We ran PBEsol on CoPd2Ni9 (I4/mmm, #139) (ordered, space group I4/mmm, 56% unlike pairs) and found that its mean atomic volume is 11 Å^3/atom.
We ran r²SCAN+D3(BJ)-ATM on BAlAs2 (P3m1) and found that its mean atomic volume is 18 Å^3/atom.
We ran PBEsol+D3 on Li4SnSiS6 (P1) (+1.5% uniaxial strain along [100]) and found that its mean atomic volume is 20 Å^3/atom.
We ran MACE-MPA-0 (machine-learned potential) on KCd2Mg2As3 (R-3m, #166) and found that its mean atomic volume is 27 Å^3/atom.
When Na3NbS2Se2 (Cmm2, #35) is calculated with PET-OMat-S (machine-learned potential), the mean atomic volume is 44 Å^3/atom.
When FePb4 (P4/mcc, #124) is calculated with PBEsol, the mean atomic volume is 26 Å^3/atom.
When Mg2NiGaO6 (R3, #146) is calculated with PBEsol, the mean atomic volume is 10 Å^3/atom.
We ran HSE06+D3(BJ) on TaSe5 (Cmcm) (+1% biaxial strain in the (100) plane) and found that its mean atomic volume is 23 Å^3/atom.